DFT results

r2SCAN+rVV10 predicts that a wurtzite Zn₀.₆₇Mg₀.₃₃O(0001) film sandwiched between N-terminated TiN(111) electrodes under short-circuit conditions (8 cation planes thick, ordered alloy with zigzag chains of the rarer cation, rock-salt TiN strained to fit the film, abrupt single-domain model, at the interface that the polarization points toward) (remark: not checked against measurements; the electrode is strained by up to 6.1%; an electrode reconstructed) has an area-normalised count of contacts from film zinc to electrode titanium of 11.0 per nm², a closest Zn(film)···Ti(electrode) contact of 2.98 Å, a ⟨d⟩ of Zn(film)–Ti(electrode) contacts of 3.20 Å, an area-normalised count of contacts from film magnesium to electrode titanium of 11.0 per nm², a closest Mg(film)···Ti(electrode) contact of 3.05 Å and a ⟨d⟩ of Mg(film)–Ti(electrode) contacts of 3.27 Å.
r²SCAN predicts that w-GaN:In with In at 33.3% of cation sites ((0001) film at -3% biaxial strain, one quasi-random Ga32In16N48 cell, lowest unconstrained path found for polarization reversal in 48 formula units) (remark: not checked against measurements) has a polarization reversal barrier of 111.7 meV per formula unit.
r2SCAN+rVV10 on rev-vdW-DF2 geometries gives an ordered monolayer of the aminosilane C12H29NSi (O-H* + R-SiMe2(NMe2) → O-SiMe2R* + HNMe2, R = octyl) on hydroxylated α-Al2O3(0001), with 15.3 bridging OH per nm² (2.56 molecules per nm², 2 per cell) (remark: this kind of calculation missed its lab check; such changes were mostly too negative) a ΔΦ (vacuum level shift, no band bending) of 0.37 eV.
LDA gives Ge-substituted wurtzite GaN (cation-site fraction 12.5%) with compensating cation vacancies (cation-site fraction 4.17%) (stress-free, one quasi-random Ga40Ge6N48 cell) (remark: not checked against measurements) an open-circuit longitudinal sound velocity along the c axis of 7.88 km/s.
B2GP-PLYP-D3(BJ)//ωB97X-D3(BJ) predicts that the gas-phase dissociative ionization e⁻ + HfCpH3 → HfH3 + Cp⁺ + 2 e⁻ (remark: not checked against measurements) has a thermochemical reaction threshold ΔE(0 K) of 13.30 eV.
r2SCAN ΔSCF on r2SCAN+rVV10 geometries gives an S atom (bonded to H and C, and to Ir of the surface) of intact adsorbed MeSH on Ir(111) slab with a p(2×2) array of O adatoms in threefold fcc positions (¼ monolayer) (coverage 0.98 per nm²) (remark: its lab check passed, but had no case like this) a S 2p3/2 core-electron binding energy (CEBE) from E_F on a scale anchored to one measured line of 163.62 eV.
HSE06 predicts that a-In-Ga-Zn-O (In:Ga:Zn = 1:3:2) containing an H_i defect (mean over samples, Fermi level at the conduction band minimum, against ½H2) (remark: a learned potential made the glass; the activation energy is too high, to judge by measurements) has a formation plus migration energy for long-range diffusion, from the lowest-energy site, charge state +1 of 0.66 eV.
HSE06-D3(BJ) on r2SCAN+rVV10 geometries predicts that a bilayer of α-In2Se3-type In2S3 (fourfold side down) on α-In2Se3-type In2S3 (fourfold side up) in AcBbA AcCbA stacking (sites lettered from the bottom, anions in capitals) (remark: not checked against measurements; a layer's own planes slip at some shifts, so it may keep its form only by symmetry; sensitive to the layer spacing, which this method didn't relax) has an energy relative to AcBbA BaAcB stacking of 127.64 meV per unit cell.
r2SCAN ΔSCF on r2SCAN+rVV10 geometries gives a surface O atom (bonded to 3 Ti, and to Ti of the adsorbate; 0.1 Å above the adsorbate-free surface's top heavy atom) beside intact adsorbed TiCl4 on (111) surface of TiN with a full oxygen overlayer where the next nitrogen layer would lie and hydrogen on every third oxygen atom (coverage 1.08 per nm²) (remark: its lab check passed, but had no case like this; an idealized termination) an O 1s core-electron binding energy (CEBE) from E_F on a scale anchored to one measured line of 531.27 eV.
rev-vdW-DF2 predicts that interstitial Pd inside the layer in free-standing monolayer 2H-MoS2 (remark: the same atoms are lower as another defect; such values missed their lab check) has an ε(2+/1+) − E_v of -0.34 eV, an E_c − ε(2+/1+) of 2.07 eV, a CTL (+2/+1) w.r.t. vacuum of -6.50 eV, an ε(1+/0) − E_v of 0.64 eV, an E_c − ε(1+/0) of 1.08 eV and a CTL (+1/0) w.r.t. vacuum of -5.52 eV.
HSE06 predicts that an interstitial K atom in m-ZrO₂ (remark: this charge state isn't settled) has a shortest K–O bond length, q = -1 of 2.24 Å.
HSE06 predicts that a vacant O site near the interface of the HfO₂/SiO₂ stack on the (001) face of Si (2.7 Å into the amorphous HfO2 from interface 2, the first interface of SiO2 with HfO2, at a site bonded to 3 Hf) (remark: one site in one model; this method missed its lab check) has a mass-weighted displacement ΔQ between charge states +1 and 0 of 4.6 amu^½ Å.
r2SCAN+rVV10 predicts that tetrakis(ethylmethylamido)hafnium adsorbed on a full inhibitor layer of aniline (bound by aniline → C6H6N* + ½ H2; 1.9 per nm²) on clean Ru(0001) surface (1.57 nm² cell) has a minimum H(molecule)–Ru(surface) distance of 2.70 Å, a h(Hf) of the precursor above the uppermost heavy atom of the unperturbed layer of 3.3 Å and a net Bader charge of the adsorbed molecule of -0.01 e.
HSE06 ΔSCF on r2SCAN+rVV10 geometries gives a B atom (in BCl2; bonded to 2 Cl, and to O of the surface) of reacted BCl3 (split into BCl2 (on O and Zn) and Cl (on Ga)) on bare a-InGaZnO₄ surface (coverage 0.86 per nm²) (remark: its lab check passed, but had no case like this; one small patch, and a learned potential made the glass; other products may be lower) an E_B(B 1s) (adsorbate-free surface E_vac = 0, calibrated to one experimental line) of 198.98 eV.
HSE06 gives the P-vacancy pair (P(C)–v(Si)) in 4H-SiC (on the hexagonal site of C and the quasi-cubic site of Si, net spin 1 μB at charge -2 and 0 μB at charge -3, in a metastable form at charge -3) (remark: the same atoms are lower as another defect; such values missed their lab check) a PL band width W(0 K) for hole capture by the -3 state of 0.33 eV.
ωB97M-V//r2SCAN+rVV10 gives the reaction O-H* + SiHMe(OEt)2 → O-SiHMe(OEt)* + EtOH (first ligand exchange) on a-SiO₂ surface, OH coverage 4.1 nm⁻² (1.45 nm² cell) (remark: r2SCAN+rVV10 missed its lab check on barriers; one patch of a glass that a learned potential made) an activation energy from the adsorbed state of 1.30 eV, a transition state energy with respect to the isolated reactants of 0.00 eV and a reverse barrier from the adsorbed products of 1.29 eV.
PBEsol on r2SCAN geometries gives cubic TiC [Fm3̄m] a formation energy from the elements (against diamond) of -0.93 eV atom⁻¹.
r2SCAN+rVV10 gives H₂S on the clean rutile GeO₂(110) surface (coverage 0.93 per nm², reacted: split into SH (on Ge) and H (on O), 1 S-H bond opened) a non-local van der Waals contribution to the adsorption energy of -0.23 eV.
HSE06 on r2SCAN+rVV10 geometries predicts that antipolar orthorhombic (Pbca) Hf0.5Zr0.5O2 with V on 12.5% of the cation sites and N on 6.25% of the anion sites (stress-free, one quasi-random Hf14Zr14V4O60N4 cell) (remark: not checked against measurements) has a theoretical energy gap (counting any defect levels) of 3.63 eV.
r2SCAN-D4/SMD//B3LYP-D4 gives the aqueous oxidation of the Si-As bond of Si(OH)3-AsH2 (a cluster model of arsenic-doped silicon) by peracetic acid (3 further explicit waters, etchant at 1 mol/L, multistep oxidation) (remark: this method missed its lab check; B3LYP-D4 and ωB97M-V disagree, so the saddle may be misplaced) a ΔG‡ at 25 °C (maximum rise in G from the reactants or any prior minimum) of 39.8 kJ/mol and a log10(k_Eyring/s⁻¹) per bond at 25 °C with 1 mol/L etchant of 5.8.
r²SCAN gives an interstitial C atom in AlN (charge +2) a Bader atomic charge at a single Al site (distance to defect centre: 3.3 Å) of 2.40 e and a Bader atomic charge at a single N site (distance to defect centre: 4.1 Å) of -2.44 e.
HSE06 gives a F-on-N substitution in cubic BN (charge +2) a diagonal element of the isotropic on-site force-constant matrix of F of 9.6 eV/Å².
PBE0-D3(BJ)//ωB97X-D3(BJ) gives the gas-phase dissociative ionization e⁻ + SnCl3(NEt2) → SnCl2(NEt2) + Cl⁺ + 2 e⁻ (remark: not checked against measurements) a thermochemical reaction threshold ΔE(0 K) of 16.19 eV.
r2SCAN-D4//ωB97X-D3(BJ) gives the gas-phase ligand exchange SiH(N(CH3)2)3 + AlH3 → SiH2(N(CH3)2)2 + AlH2(N(CH3)2) (remark: not checked against measurements; the saddle lies below the separated products) a ΔH‡(298 K) relative to separated reactants on the singlet surface of -66.1 kJ/mol.